## gaseous AlMe3(py), name: trimethyl(pyridine)aluminium
ωB97M-V//ωB97X-D3(BJ) results
positive-ion energy change on relaxing from the neutral's geometry: -1.00 eV
energy change of the anion on relaxation from the neutral geometry: -0.32 eV

## gaseous TiCpF, name: (cyclopentadienyl)fluorotitanium
ωB97M-V//ωB97X-D3(BJ) results
positive-ion energy change on relaxing from the neutral's geometry: -0.16 eV

## gaseous PO2(OH), name: hydroxodioxophosphorus
ωB97M-V//ωB97X-D3(BJ) results
positive-ion energy change on relaxing from the neutral's geometry: -0.49 eV
energy change of the anion on relaxation from the neutral geometry: -1.04 eV

## gaseous InMe(NCO), name: (isocyanato)(methyl)indium
ωB97M-V//ωB97X-D3(BJ) results
positive-ion energy change on relaxing from the neutral's geometry: -1.10 eV
energy change of the anion on relaxation from the neutral geometry: -0.42 eV

## gaseous ClNO2, name: nitryl chloride
ωB97M-V//ωB97X-D3(BJ) results
cation ΔE_relax (neutral geometry → loosely bound fragments): -1.43 eV
change in the anion's energy on relaxing from the neutral's geometry (the anion is much stretched): -1.95 eV

## gaseous PbO2, name: lead dioxide
ωB97M-V//ωB97X-D3(BJ) results
cation relaxation energy (E_rearranged − E_neutral geometry): -3.74 eV
energy change of the anion on relaxation from the neutral geometry: -1.27 eV

## gaseous ReCl5, name: rhenium pentachloride
ωB97M-V//ωB97X-D3(BJ) results
positive-ion energy change on relaxing from the neutral's geometry: -0.18 eV
energy change of the anion on relaxation from the neutral geometry: -0.78 eV

## gaseous C3H8, name: propane
ωB97M-V//ωB97X-D3(BJ) results
positive-ion energy change on relaxing from the neutral's geometry: -0.90 eV

## gaseous SiPhCl3, name: trichloro(phenyl)silane
ωB97M-V//ωB97X-D3(BJ) results
positive-ion energy change on relaxing from the neutral's geometry: -0.24 eV

## gaseous InMe2(O2CH), name: (formato)dimethylindium
ωB97M-V//ωB97X-D3(BJ) results
positive-ion energy change on relaxing from the neutral's geometry: -1.00 eV

## gaseous CCl2Br2, name: dibromodichloromethane
ωB97M-V//ωB97X-D3(BJ) results
remark: the ion is at best metastable
cation relaxation energy (E_rearranged − E_neutral geometry): -0.45 eV

## gaseous RuCl(CO)3, name: tricarbonylchlororuthenium
ωB97M-V//ωB97X-D3(BJ) results
positive-ion energy change on relaxing from the neutral's geometry: -1.13 eV
energy change of the anion on relaxation from the neutral geometry: -0.20 eV